DFT results

Q: What does DFT-HSE06 give for RuPtP in F-43m (remark: doubtful: it includes the strain energy of another functional's geometry)?
A: The formation energy is -0.7 eV/atom.

Task: estimate the mBJ result for the yttrium indium aluminum nitride YIn3AlN5 in Imm2, no. 44 (using the ScIn3AlN5 cell parameters).
Answer: hole mass (harmonic mean over directions) 0.776 m_e

Task: estimate the DFT-HSE06 result for SnZrS3Te in P3m1, no. 156 (remark: doubtful: it includes the strain energy of another functional's geometry).
Answer: formation energy -0.9 eV/atom

Q: What does PET-OMAD-S (machine-learned potential) give for In2GaPAs2 in Pm?
A: The volume is 25 Å³/atom.

Q: What does DFT (LDA) give for the cesium sodium vanadium iodide Cs2NaVI6 in P-3m1, no. 164?
A: The calculated band gap is 0.0 eV.

Q: What does sX-LDA give for BeMg2SSe2 in Imm2, no. 44?
A: The calculated band gap is 3.3 eV.

Q: What does MS2 give for W4S3Se5 in Pm (+0.8% biaxial strain in the (001) plane)?
A: The hole mass (harmonic mean over directions) is 0.752 m_e.

Q: What does DFT-PBEsol give for CsCdP3O6 in R3, no. 146?
A: The bulk modulus is 40 GPa.